{"formula": "Ir(111) + adatom", "case": "added Ir atom (originally bonded to 3 Ir), in-plane supercell area: 1.59 nm2", "xc": "r²SCAN+rVV10", "Bader charge q of the iridium atom [e]": -0.07, "d_min(Ir–surface) [Å]": 2.47}